Computed values

Formula & Case & Method & Remark & Result \\
\hline
Si0.5Ge0.5(100), with OH on each dimer's Si and H on its Ge, on alternate sides of the row & etch step (*Ge)(*GeH)(*Si)Si(OH) + HF(g) + HF(g) → (*Ge)(*Si)SiF(OH) + *GeH2 + HF(g) (HF breaking the Si-Ge dimer bond, with a second HF as the proton's relay), at the Si that starts bonded to O at 1.66, Si at 2.36, Ge at 2.40 and Ge at 2.46 Å, whose 2.46 Å bond breaks, 1.22 nm² cell & transition-state theory on HSE06-D3(BJ)//r²SCAN+rVV10 & r2SCAN+rVV10 missed its lab check on barriers; one random arrangement of the alloy & log10 of the rate constant of crossing the barrier in s⁻¹ (from the adsorbed state, 25 °C) -11.4; log10 of the rate constant of crossing the barrier in s⁻¹ (from the adsorbed state, 250 °C) -1.2; log10 of the rate constant of crossing the barrier in s⁻¹ (from the adsorbed state, 600 °C) 4.2 \\
gas-phase release of a singly charged chlorine cation from TaHCl2⁺ to form TaHCl & - & ωB97M-V//ωB97X-D3(BJ) & not checked against measurements; a ground state's spin is unsure & dissociation energy at 0 K 10.45 eV \\
amorphous In-Ga-Zn oxide (In:Ga:Zn = 4:2:3) & In atom (bonded to 5 O at 2.03 to 2.31 Å), defect-free, quenched sample 4 & HSE06 on r²SCAN geometries & such values missed their lab check, which had only other elements; a learned potential made the glass & quadrupole coupling C_Q of ¹¹⁵In 250 MHz \\
removal of CO from gaseous Pd(CO)2 to leave Pd(CO) & - & B2GP-PLYP-D3(BJ)//ωB97X-D3(BJ) & not checked against measurements & bond dissociation energy at 0 K 1.52 eV \\